Crystal & Symmetry & System & Theory & Result & expt. \\
\hline
IrPS & Pca21 & - & PBE & mass per unit volume 9.19 g/cm^3; energy relative to competing phases -182 meV atom⁻¹; cohesion energy 5.39 eV atom⁻¹ & IrPS (pyrite type): density 9.4 g/cm³ (298 K, X-ray density) \\
Ti6ZnAl & P-6m2 & - & PBE & mass per unit volume 4.77 g/cm^3; energy relative to competing phases 14 meV atom⁻¹; cohesion energy 4.71 eV atom⁻¹; DOS(EF) 1.45 per eV per atom & - \\
Si₄As₂S₁₁ & Amm2 & - & r2SCAN & mass per unit volume 2.01 g/cm^3; energy relative to competing phases 34 meV atom⁻¹; cohesion energy 3.90 eV atom⁻¹ & - \\
VMn₂O₅ & P1̄ & - & r2SCAN+U & mass per unit volume 4.69 g/cm^3 & - \\
W₄VSi₂B & I4/mcm & - & r2SCAN & mass per unit volume 13.54 g/cm^3; energy relative to competing phases 40 meV atom⁻¹; cohesion energy 6.81 eV atom⁻¹; DOS(EF) 0.48 per eV per atom & - \\
IrZr & P6₃/mmc & - & PBE & mass per unit volume 11.68 g/cm^3; energy relative to competing phases 113 meV atom⁻¹; cohesion energy 7.53 eV atom⁻¹; DOS(EF) 0.58 per eV per atom & - \\
CuFeP & P4/nmm & - & r2SCAN & mass per unit volume 6.92 g/cm^3; cohesion energy 4.17 eV atom⁻¹; DOS(EF) 0.196 per eV per atom & - \\
hexagonal lanthanum bromide & - & - & PBE & mass per unit volume 4.86 g/cm^3; energy relative to competing phases -317 meV atom⁻¹; cohesion energy 4.11 eV atom⁻¹ & density 5.1 g/cm³ (hexagonal, 298 K), cohesive energy 4.32 eV per atom (heats of formation) \\
Gd2In & P63/mmc & - & r2SCAN & mass per unit volume 8.23 g/cm^3; energy relative to competing phases -22 meV atom⁻¹; cohesion energy 3.96 eV atom⁻¹; DOS(EF) 0.85 per eV per atom & - \\
LiNa₂As & F4̄3m & - & r2SCAN & mass per unit volume 2.75 g/cm^3; energy relative to competing phases 65 meV atom⁻¹; cohesion energy 2.23 eV atom⁻¹ & - \\
defect chalcopyrite manganese thiogallate & - & - & PBE & mass per unit volume 3.43 g/cm^3; energy relative to competing phases -10 meV atom⁻¹; cohesion energy 3.72 eV atom⁻¹ & MnGa2S4 (α, C2/c): density 3.6 g/cm³ (X-ray density) \\
Rh₂Y & Fd3̄m & - & r2SCAN & mass per unit volume 9.28 g/cm^3; cohesion energy 5.77 eV atom⁻¹; DOS(EF) 0.48 per eV per atom & - \\
ReFeMn₂O₆ & P1 & - & r2SCAN+U & mass per unit volume 6.65 g/cm^3; energy relative to competing phases 60 meV atom⁻¹ & - \\
Zr₂SbSe₅I & P2₁/m & without spin polarization & r2SCAN+rVV10 & mass per unit volume 5.36 g/cm^3; cohesion energy 4.45 eV atom⁻¹ & - \\
MnLiCl₃ & R3̄ & - & r2SCAN+U & mass per unit volume 2.70 g/cm^3; energy relative to competing phases 13 meV atom⁻¹ & - \\
Ta4Ir5P5 & I-4 & - & r2SCAN & mass per unit volume 12.23 g/cm^3; energy relative to competing phases 282 meV atom⁻¹; cohesion energy 6.62 eV atom⁻¹ & - \\
KFeSi2O6 & P1 & - & r2SCAN+U & mass per unit volume 2.53 g/cm^3 & KFeSi2O6 (Fe-leucite, pseudo-isometric, I41/a): density 2.59 g/cm³ \\
Ge₂SeS & Pmc2₁ & - & r2SCAN+rVV10 & mass per unit volume 4.75 g/cm^3; energy relative to competing phases 31 meV atom⁻¹; cohesion energy 3.72 eV atom⁻¹ & - \\
vanadium(III) chloride & P1̄ & - & r2SCAN+U+rVV10 & mass per unit volume 2.83 g/cm^3; energy relative to competing phases -68 meV atom⁻¹ & VCl3 (R-3): density 2.87 g/cm³ (X-ray density) \\
cubic lithium bismuthide & - & - & r2SCAN+rVV10 & mass per unit volume 5.13 g/cm^3; energy relative to competing phases -66 meV atom⁻¹; cohesion energy 2.47 eV atom⁻¹ & density 5.03 g/cm³ (cubic, X-ray) \\
cesium silver antimony chloride & P4mm & - & r2SCAN+rVV10 & mass per unit volume 3.90 g/cm^3; energy relative to competing phases 27 meV atom⁻¹; cohesion energy 3.10 eV atom⁻¹ & - \\
SnV₅C₃ & Pmn2₁ & - & PBE & mass per unit volume 6.48 g/cm^3; energy relative to competing phases 42 meV atom⁻¹; cohesion energy 6.38 eV atom⁻¹; DOS(EF) 0.65 per eV per atom & - \\
TcSb & Pnma & - & r2SCAN & mass per unit volume 9.91 g/cm^3; cohesion energy 4.33 eV atom⁻¹; DOS(EF) 0.86 per eV per atom & - \\
YLiRb₂Sb₂ & P4̄m2 & - & r2SCAN & mass per unit volume 3.87 g/cm^3; energy relative to competing phases -30 meV atom⁻¹; cohesion energy 2.95 eV atom⁻¹ & - \\
Na2RuIrO6 & R-3 & - & r2SCAN+rVV10 & mass per unit volume 5.93 g/cm^3; energy relative to competing phases 29 meV atom⁻¹; cohesion energy 4.68 eV atom⁻¹ & - \\
Pd₃MnN & Pm3̄m & - & PBE & mass per unit volume 9.07 g/cm^3; energy relative to competing phases 367 meV atom⁻¹; cohesion energy 3.87 eV atom⁻¹; DOS(EF) 0.67 per eV per atom & - \\
AuTlSe₃ & C2/c & - & r2SCAN+rVV10 & mass per unit volume 7.80 g/cm^3; cohesion energy 2.99 eV atom⁻¹ & - \\
Ca2Rh3Si & P63/mmc & - & r2SCAN & mass per unit volume 6.75 g/cm^3; energy relative to competing phases 68 meV atom⁻¹; cohesion energy 4.86 eV atom⁻¹; DOS(EF) 0.66 per eV per atom & - \\
CdCs₂GeI₆ & Pm & - & r2SCAN & mass per unit volume 4.67 g/cm^3; energy relative to competing phases 31 meV atom⁻¹; cohesion energy 2.41 eV atom⁻¹ & - \\
VCrO₃ & R3c & - & PBE & mass per unit volume 4.97 g/cm^3; cohesion energy 5.82 eV atom⁻¹ & - \\
MnCsSeS & Immm & - & r2SCAN & mass per unit volume 3.86 g/cm^3; energy relative to competing phases 62 meV atom⁻¹; cohesion energy 3.48 eV atom⁻¹ & - \\
Heusler AlZrCu₂ & Fm3̄m & - & r2SCAN & mass per unit volume 6.82 g/cm^3; energy relative to competing phases 3 meV atom⁻¹; cohesion energy 4.66 eV atom⁻¹; DOS(EF) 0.30 per eV per atom & - \\